| crystal | system | method | vertical rise Δz of Cu at 104.3 fs [angstrom] | vertical rise Δz of Cu at 134.3 fs [angstrom] |
|---|---|---|---|---|
| initially bare Cu(111), then modified (added O: 4.6 per nm²) | recoil ejection of Cu from the surface, kick along the outward normal to the Cu atom, which has 9 Cu-Cu and 1 Cu-O bonds to the surface and lies 1.10 Å below the highest atom, 0.66 nm² cell at 0 K, one trajectory after a recoil of 6.947 eV | r²SCAN molecular dynamics | 3.54 | 4.03 |